* NbV in contact with a-Al₂O₃: r2SCAN meta-GGA (remark: a learned potential made the glass) vacuum work function of the electrode cleaved from the insulator 3.84 eV, unrelaxed work of adhesion 2.64 J m-2
* hexagonal Si₃N₄(101̄0)/cubic Ge(110) interface: r2SCAN+rVV10 work of separation 2.12 J m-2, minimum atom–atom distance between film and substrate 1.90 Å, interface dipole potential 1.47 eV
* Fm-3m Pt(100) on P63mc BeO(10-10), fit 4: r2SCAN+rVV10 minimum atom–atom distance between film and substrate 2.14 Å, interface dipole potential 1.18 eV
* Fm-3m TaC(100) on Pnma BeAl2O4(100): r2SCAN+rVV10 with HSE06 band edges (remark: this method failed a lab check: a barrier's change between two metals on one substrate) electron Schottky barrier 4.72 eV, hole Schottky barrier 3.68 eV
* SiO₂/HfO₂ (amorphous, oxide dipole layer with Y/Ca = 75/25): r2SCAN meta-GGA (remark: a learned potential made the glass) threshold voltage shift ΔVth -0.576 V, thickness increment Δt 2.41 Å, ΔE per cation vs. crystalline oxide -0.171 eV
* Pm-3m VRh3(100) on C2221 Y3TaO7(010): r2SCAN+rVV10 with HSE06 band edges (remark: this method failed a lab check: a barrier's change between two metals on one substrate) electron Schottky barrier 2.37 eV, hole Schottky barrier 2.70 eV
* Pd₃Ta in contact with a-ZrO₂: r2SCAN meta-GGA (remark: a learned potential made the glass) vacuum work function of the electrode cleaved from the insulator 4.50 eV, unrelaxed work of adhesion 1.74 J m-2
* Li₂S₃Si (space group Cmc2₁): r2SCAN meta-GGA mean atomic volume 19.6 Å³/atom
* a-Al₀.₇Sn₀.₃O₁.₆₅/GaN: r2SCAN with hybrid band edges (remark: a learned potential made the glass; this method failed a lab check: barrier for electrons) conduction-band offset ΔEc (insulator minus the semiconductor) 0.368 eV
* CsCl-type HoRh(100)/cubic CaO(100), lattice match 2: r2SCAN+rVV10 with HSE06 band edges (remark: this method failed a lab check: a barrier's change between two metals on one substrate; 4f levels left out) electron Schottky barrier 1.82 eV, hole Schottky barrier 3.49 eV
* A15 W(100)/orthorhombic MgTi₂O₅(110) interface: r2SCAN+rVV10 (remark: this method failed a lab check: work of separation) work of separation 2.11 J m-2
* delafossite PtCoO₂(011̄2)/orthorhombic Cu₂ZnSiS₄(010): r2SCAN+rVV10 with HSE06 band edges (remark: this method failed a lab check: a barrier's change between two metals on one substrate) electron Schottky barrier 1.48 eV, hole Schottky barrier 1.22 eV
* high-temperature BaSiO₃(001)/cubic BaSnO₃(100) interface: r2SCAN+rVV10 work of separation 1.02 J m-2, minimum atom–atom distance between film and substrate 2.13 Å
* cubic RbCl(110)/C-type Lu₂Si₂O₇(010) interface: r2SCAN+rVV10 work of separation 1.01 J m-2, minimum atom–atom distance between film and substrate 2.59 Å, interface dipole potential -0.260 eV
* FeNi in contact with a-Al₂O₃: r2SCAN with HSE06 band edges (remark: a learned potential made the glass; doubtful) hole Schottky barrier 3.99 eV
* D019 Ti₃Al(0001)/hexagonal Li₃P(0001): r2SCAN+rVV10 with HSE06 band edges (remark: this method failed a lab check: a barrier's change between two metals on one substrate) electron Schottky barrier -0.300 eV, hole Schottky barrier 1.59 eV
* delafossite PtCoO₂(0001)/InSe(0001) [P6̄m2], lattice match 2: r2SCAN+rVV10 with HSE06 band edges (remark: this method failed a lab check: a barrier's change between two metals on one substrate) electron Schottky barrier 0.202 eV, hole Schottky barrier 0.900 eV
* interface between Cu and Ga₂AsP(110): r2SCAN meta-GGA γ_int 1.10 J m-2
* SrFI/GeH heterobilayer: r2SCAN+rVV10 with HSE06 band edges conduction band offset ΔEc (positive if lower in the bottom layer) 1.40 eV
* HfNb in contact with a-ZrO₂: r2SCAN with HSE06 band edges (remark: a learned potential made the glass; doubtful) hole Schottky barrier 4.12 eV
* P63/mmc Re(0001) on I-42d CuInSe2(101): r2SCAN+rVV10 minimum atom–atom distance between film and substrate 2.48 Å, interface dipole potential 0.236 eV
* orthorhombic Nb₂B₃(010)/hexagonal AuSn(101̄0) interface: r2SCAN+rVV10 work of separation 2.84 J m-2, minimum atom–atom distance between film and substrate 2.67 Å, Φ(film) − Φ(substrate) -0.223 eV
* trigonal SrMg₂Bi₂(101̄1)/orthorhombic BaAu₂P₄(111) interface: r2SCAN+rVV10 minimum atom–atom distance between film and substrate 2.50 Å, interface dipole potential -0.338 eV
* Pm-3m RuAl(110) on P63/mmc AgAlO2(10-10): r2SCAN+rVV10 with HSE06 band edges (remark: this method failed a lab check: a barrier's change between two metals on one substrate) electron Schottky barrier 0.852 eV, hole Schottky barrier 2.02 eV
* orthorhombic GeSe(100)/monoclinic La₂Si₂O₇(001) interface: r2SCAN+rVV10 work of separation 0.625 J m-2, minimum atom–atom distance between film and substrate 1.94 Å, interface dipole potential 1.38 eV
* β-Ga₂O₃/β-(Al₀.₁₂₅Ga₀.₈₇₅)₂O₃ heterojunction, (001) orientation, at the in-plane lattice constant of β-Ga₂O₃: a dielectric-dependent hybrid + spin-orbit coupling (remark: this method failed a lab check: barrier for holes) valence band offset ΔEv (positive if lower in the second layer) 0.0136 eV
* MAX-phase V₂GaC(0001)/tetragonal AlInP₂(100) [zincblende (110)] interface: r2SCAN+rVV10 (remark: this method failed a lab check: work of separation) work of separation 3.02 J m-2
* Pm-3m PrCd(100) on I4mm Pb2ZrTiO6(100) [perovskite (110)]: r2SCAN+rVV10 (remark: this method failed a lab check: work of separation) work of separation 3.05 J m-2
* Ni(001) on top of rutile-structured SnO₂(100): r2SCAN+rVV10 (remark: this method failed a lab check: a work of adhesion's change between two substrates) work of separation 2.13 J m-2, adhesion work (no more than twice the surface energy of the metal) 2.13 J m-2, angle of contact 106 deg
* trigonal NiTe₂(0001)/hexagonal Ru(101̄0) interface: r2SCAN+rVV10 work of separation 2.63 J m-2, minimum atom–atom distance between film and substrate 2.51 Å, Φ(film) − Φ(substrate) -0.188 eV
* F-43m BP(110) on Pnma Ca3AsN(100): r2SCAN+rVV10 work of separation 0.856 J m-2, minimum atom–atom distance between film and substrate 3.01 Å, interface dipole potential 2.74 eV
* Ag(001) on top of olivine-structured BeAl₂O₄(100): r2SCAN+rVV10 with HSE06 band edges electron Schottky barrier 5.32 eV